Computed values

compound  case  functional  remark  Eb/n relative to isolated adatoms (positive = attractive) [eV]
Mo_4 cluster on uncovered β-Si3N4(0001)  most stable structure located, not reacted with the substrate  rev-vdW-DF2  the same calculation in r2SCAN+rVV10 missed its lab check; an atom lies within the surface; the intact adatom is only metastable; the surface is metastable, as it has a lower form  0.14